Ca2Al3O6F [#2] | r2SCAN+rVV10 | shear modulus μ: 49 GPa | elastic modulus (E): 126 GPa
CaSc2Te4 [C2/m] | r2SCAN+rVV10 | shear modulus μ: 24 GPa | elastic modulus (E): 59 GPa